Computed values

Fe2Rh6B (Fm-3m), (111) surface, 4.5 Å film; DFT-HSE06 (remark: doubtful); work function φ 4.75 eV